Computed values

c-elemental silicon, Sn-Cu pair (Sn_Si–Cu_i), net spin moment: 0 μB for charge +1, 1 μB for charge 0 / HSE06 (remark: depends on the cell's size; such values missed their lab check) / PL band width W(0 K) for electron capture by the +1 state 0.04 eV / free-to-bound emission linewidth at 0 K (hole capture in charge state 0) 0.04 eV
α-aluminum(III) oxide (R-3c), As-on-O substitution (AsO), N↑ − N↓ equivalent to 0 μB at q = +3 and 1 μB at q = +2, higher-lying local minimum at q = +3 / HISS (remark: it has rearranged away from the named sites; one charge is never the lowest (negative U); such values missed their lab check) / PL band width W(0 K) for electron capture by the +3 state 0.78 eV / free-to-bound emission linewidth at 0 K (hole capture in charge state +2) 0.65 eV